Calculated properties

MgGeP2O8 (C2/m), +1% uniaxial strain along [001] by DFT-r2SCAN (remark: without LO-TO splitting) -> highest-frequency Γ mode without LO–TO splitting 1249 1/cm
K5AuI4 (I4/mmm) by DFT (LDA) (remark: without LO-TO splitting) -> highest-frequency Γ mode without LO–TO splitting 144 1/cm
NiPtAl2 (P4/mmm), +1.6% uniaxial strain along [001] by rVV10 (remark: without LO-TO splitting) -> highest-frequency Γ mode without LO–TO splitting 324 1/cm
Ag2Zn (I4/mmm), -1.2% biaxial strain in the (100) plane by HSE12s (remark: without LO-TO splitting) -> highest-frequency Γ mode without LO–TO splitting 157 1/cm
Mg5NiO6 (C2/m) by rigid-ion Morse (force field) (remark: without LO-TO splitting) -> highest-frequency Γ mode without LO–TO splitting 695 1/cm
Ga3SeS (P2/m) by SevenNet-0 (machine-learned potential) (remark: doubtful: it relaxed to a cell whose proportions differ from the given one's by over 8%; without LO-TO splitting) -> highest-frequency Γ mode without LO–TO splitting 249 1/cm
CaAu2In (P4/mmm) by DFT-PBEsol (remark: without LO-TO splitting) -> highest-frequency Γ mode without LO–TO splitting 201 1/cm
ScSb3Se4Te2 (Cm) by MACE-MPA-0+D3(BJ) (machine-learned potential) (remark: without LO-TO splitting) -> highest-frequency Γ mode without LO–TO splitting 219 1/cm
Ag2CdSiS3Se (Cm) by MACE-MPA-0 (machine-learned potential) (remark: without LO-TO splitting) -> highest-frequency Γ mode without LO–TO splitting 453 1/cm
Ca4Ir2Pt2C3N (Fmmm) by PET-OMat-S (machine-learned potential) (remark: without LO-TO splitting) -> highest-frequency Γ mode without LO–TO splitting 966 1/cm
titanium aluminide (TiAl) (P63/mmc) by DFT-PBEsol (remark: without LO-TO splitting) -> highest-frequency Γ mode without LO–TO splitting 346 1/cm
dhcp palladium, -1.6% uniaxial strain along [11-20] by DFT-HSE06 (remark: without LO-TO splitting) -> highest-frequency Γ mode without LO–TO splitting 218 1/cm
HgB2C8N8 (P-3m1), +1.5% biaxial strain in the (0001) plane by PET-MAD-S 1.6+D3(BJ) (machine-learned potential) (remark: without LO-TO splitting) -> highest-frequency Γ mode without LO–TO splitting 2202 1/cm
Cd6MgTe7 (R3m) by PET-OMat-S (machine-learned potential) (remark: without LO-TO splitting) -> highest-frequency Γ mode without LO–TO splitting 254 1/cm
AlB3As4 (R3m), at 10 GPa by DFT-PBEsol (remark: without LO-TO splitting) -> highest-frequency Γ mode without LO–TO splitting 723 1/cm
Pd3Si2 (R-3m), -2.4% biaxial strain in the (0001) plane by MACE-MPA-0 (machine-learned potential) (remark: without LO-TO splitting) -> highest-frequency Γ mode without LO–TO splitting 337 1/cm
ditungsten carbide (W2C) (R-3m) by DFT-r2SCAN (remark: without LO-TO splitting) -> highest-frequency Γ mode without LO–TO splitting 683 1/cm
NaY2AgSe4 (P2/m), -3% uniaxial strain along [010] by DFT-r2SCAN (remark: without LO-TO splitting) -> highest-frequency Γ mode without LO–TO splitting 224 1/cm
Si5CGe4 (R3m), -3% uniaxial strain along [0001] by SevenNet-l3i5 (machine-learned potential) (remark: without LO-TO splitting) -> highest-frequency Γ mode without LO–TO splitting 710 1/cm
Ga5N3As2 (R3m), at 7.5 GPa by MACE-MPA-0 (machine-learned potential) (remark: doubtful: it relaxed to a cell whose proportions differ from the given one's by over 8%; without LO-TO splitting) -> highest-frequency Γ mode without LO–TO splitting 632 1/cm
AuInTe4 (C2/m), -3% biaxial strain in the (001) plane by DFT-HSE06 (remark: without LO-TO splitting) -> highest-frequency Γ mode without LO–TO splitting 179 1/cm
Rb3ClI2 (P-3m1) by DFT-PBEsol (remark: without LO-TO splitting) -> highest-frequency Γ mode without LO–TO splitting 121 1/cm
CsNa2P (Pmmn) by PBEsol+D3(BJ) (remark: without LO-TO splitting) -> highest-frequency Γ mode without LO–TO splitting 252 1/cm
Ti4Mg3 (P6/mmm), on the lattice of Ti4Al3 by DFT-HSE06 (remark: without LO-TO splitting) -> highest-frequency Γ mode without LO–TO splitting 534 1/cm